Simulation summary

Compound & Case & Method & Remark & O 1s BE shift (initial state only) vs. mean O BE of the defect-free film [eV] & Change in the atom's initial-state O 1s binding energy on introducing the defect [eV] \\
\hline
InGaZnO$_4$ in a low-density amorphous state at 4.75 g/cm³ & O atom (bonded to 2 Ga and 1 Zn; 3.89 Å from the defect) at an O vacancy (charge +2; the missing O was bonded to 1 In, 1 Ga and 1 Zn; nearest metals In at 2.3 Å, Zn at 2.4 Å, Ga at 2.7 Å, Zn at 2.9 Å and Zn at 3.5 Å) & DFT-r2SCAN & not checked against measurements; a learned potential made the glass; includes a lasting rearrangement of the glass; without the cell's charged background, about 0.2 eV higher per unit of positive charge; with the core hole its sign may differ & 0.19 & 0.10 \\